wurtzite-derived Zn3MoN4
functional: r2SCAN
density: 5.97 g/cm³
energy above competing phases: -128 meV/atom
cohesive energy: 4.01 eV/atom

TaMo2 in Cmcm
functional: r2SCAN
density: 12.64 g/cm³
energy above competing phases: 7 meV/atom
cohesive energy: 6.58 eV/atom
states at Fermi level: 0.41 per eV per atom

trigonal Al2CN in P-3m1
functional: r2SCAN
density: 3.13 g/cm³
cohesive energy: 5.31 eV/atom
states at Fermi level: 0.13 per eV per atom

tetragonal La2Bi in I4/mmm
functional: r²SCAN+rVV10
density: 7.94 g/cm³
energy above competing phases: -32 meV/atom
cohesive energy: 4.58 eV/atom
states at Fermi level: 0.80 per eV per atom